First-principles data

monoclinic HfO2 in P21/c, Sr on Hf's site next to interstitial Li, charge -1 by DFT (r2SCAN) (remark: such values missed their lab check, which had only other elements) -> initial-state Hf 4f binding-energy shift from the perfect crystal (one atom 2.0 Å from the defect's centre) -0.16 eV, initial-state Hf 4f binding-energy shift from the perfect crystal (one atom 2.3 Å from the defect's centre) -0.17 eV, initial-state Hf 4f binding-energy shift from the perfect crystal (one atom 4.6 Å from the defect's centre) -0.02 eV
hafnon (HfSiO4), complex formed by a silicon-site vacancy and a fluorine atom occupying an oxygen lattice site (V_Si–F_O), in the q = -3 charge state by DFT (r2SCAN) (remark: such values missed their lab check, which had only other elements; the frozen core may make Hf's shifts 10 to 20% too large) -> initial-state Hf 4f binding-energy shift from the perfect crystal (one atom 2.4 Å from the defect's centre) -1.25 eV, initial-state Hf 4f binding-energy shift from the perfect crystal (one atom 2.8 Å from the defect's centre) -0.74 eV, initial-state Hf 4f binding-energy shift from the perfect crystal (one atom 3.2 Å from the defect's centre) -1.86 eV, initial-state Hf 4f binding-energy shift from the perfect crystal (mean over 2 atoms 3.9 Å from the defect's centre, the lower in value of 2 sorts there) -1.62 eV, initial-state Hf 4f binding-energy shift from the perfect crystal (one atom 3.9 Å from the defect's centre, the higher in value of 2 sorts there) -1.43 eV